DFT results

Calculations on the (001) surface of Pd2Au4In3 (C2/c) (10.2 Å film) with MS-B86bl yield a DOS within ~0.2 eV of E_F of 0.288 states/eV per atom. With vdW-DF3-opt1, we obtain for zirconium disulphide (ZrS2) (R-3m, no. 166) a V/N of 22.7 Å3/atom. With HSE06+D3(BJ), we obtain for a nanosheet of NbMo4SSe9 (Cm, no. 8) (2-layer-thick film) a DOS within ~0.2 eV of E_F of 0.277 states/eV per atom. With r2SCAN+D3(BJ)-ATM, we obtain for Cl on the O site (next to 3 Lu) in La2LuScO6 (P-6m2, no. 187) (substituted fraction x = 1/24) a net magnetic moment of the simulation cell (spin only) of 1 μB and a max. atomic spin moment m_s of 0.060 μB. With BEEF-vdW, we obtain for SrZnGa (Imm2, no. 44) a DOS within ~0.2 eV of E_F of 0.452 states/eV per atom. Calculations on ZnGa2Se3Te (C2, no. 5) with PBEsol yield a formation energy of -0.53 eV atom⁻¹. Calculations on a nanosheet of La2GeI2 (R-3m, no. 166) (3-layer-thick film) with HSE06+D3 yield a computed bandgap energy of 0.76 eV. With PET-OMat-S (machine-learned potential), we obtain for Co substituting for Ir in Ti2IrSi2 (P4/mbm) (1 in 8) a substitution energy of 0.75 eV. With LDA, we obtain for a neutral vacancy on the Mg sublattice in SrMg2WN4 (Pmn21, no. 31) (32-atom supercell, elemental reference states) (remark: doubtful: it includes the strain energy of another functional's geometry) a formation energy E_f of 6.41 eV. With PET-OMAD-S (machine-learned potential), we obtain for HgAlGaTe2Se2 (P1) a S-wave velocity of the polycrystalline material of 1.720 km/s and a θ_D from elastic constants of 186.5 K. Calculations on a (100) slab of Cs2TeCl4Br2 (I4/mmm, no. 139) (t_film = 11.3 Å) with rSCAN yield an E_vac − E_VBM of 6.53 eV. With r2SCAN+D3(BJ), we obtain for As substituting for S in Pt2SSeTe2 (P-3m1) (1 in 6) a substitution energy of -0.39 eV. With HSE06, we obtain for Al9Ni4Pt2 (R3, no. 146) a formation energy of -0.83 eV atom⁻¹. With r2SCAN, we obtain for NbMoSn4 (I4/mcm, no. 140) a lattice parameter a of 6.830 Å and a cell parameter along the c axis of 11.23 Å. With r2SCAN+SOC, we obtain for neutral antisite Sc on the Rh sublattice in ScRh2Si (I4/mmm, no. 139) (32-atom supercell, elemental reference states) (remark: doubtful: it includes the strain energy of another functional's geometry) a formation energy E_f of 1.76 eV. With PBEsol, we obtain for a (101) slab of Rh2CuAl3 (P4/mmm, no. 123) (t_film = 11.2 Å) a DOS within ~0.2 eV of E_F of 0.411 states/eV per atom. Calculations on a (100) slab of AlBN2 (P-4m2, no. 115) (t_film = 4.2 Å) with LAK (remark: doubtful: it includes the strain energy of another functional's geometry) yield a surface energy of 2.41 J m-2. Calculations on K4As3PH4 (P1, no. 1) with PET-MAD-S 1.6 (machine-learned potential) yield a formation energy of -0.36 eV atom⁻¹. With HSE06, we obtain for HfNiSi2 (P4/nmm, no. 129) a DOS within ~0.4 eV of E_F of 0.437 states/eV per atom. With WC, we obtain for a (11-20) slab of Ba2PtAl (R3m, no. 160) (t_film = 8.9 Å) a surface energy of 0.69 J m-2. Calculations on a neutral vacancy on the Ni sublattice in NiAg2CuO4 (P2/m, no. 10) (32-atom supercell, elemental reference states) with PBEsol (remark: doubtful: this method may have relaxed the cell to another structure than the given one) yield a formation energy E_f of 3.81 eV. Calculations on a (110) slab of PtNi8 (I4/mmm, no. 139) (t_film = 10.6 Å) with PBEsol yield a surface energy of 2.67 J m-2. With r2SCAN, we obtain for a (010) slab of ordered Rb0.5Na2.5As (Immm, no. 71) (t_film = 8.9 Å) a computed bandgap energy of 0.52 eV. With r2SCAN, we obtain for a neutral vacancy on the Ge sublattice (4-fold site) in Y2Ir4GaGe3 (P-4m2, no. 115) (30-atom supercell, elemental reference states) a formation energy E_f of 1.58 eV.